First-principles data

Within r²SCAN+U, CoO [P42/mmc] is found to have a theoretical band gap of 1.43 eV.

Within r2SCAN meta-GGA, Cu3SiO5 [Cmmm] is found to have a magnetic moment of 0.00 μB per atom.

Co2RuSb4 [I4/mmm, tetragonal] was studied in r²SCAN+rVV10, where its density equals 8.91 g/cm³, its energy above competing phases equals 329 meV/atom, its cohesive energy equals 3.84 eV/atom and its states at Fermi level equals 0.49 per eV per atom.

HfNa3O6Ru [R-3c, rhombohedral] was studied in r2SCAN meta-GGA, where its bulk modulus equals 68 GPa.

Within vdW-DF-cx, ThNI [R-3m] is found to have a magnetic moment of 0.00 μB per atom.

Ga2IrMn [I4/mmm, tetragonal] was studied in DFT (PBEsol), where its density equals 11.85 g/cm³, its energy above competing phases equals 91 meV/atom and its states at Fermi level equals 0.50 per eV per atom.

Mg3NbO4 [I-43m, cubic] was studied in r2SCAN meta-GGA, where its magnetic moment equals 0.00 μB per atom.

ZnSnO [I4/mmm] was studied in r²SCAN+rVV10, where its density equals 6.74 g/cm³, its energy above competing phases equals 259 meV/atom, its cohesive energy equals 3.52 eV/atom and its states at Fermi level equals 0.24 per eV per atom.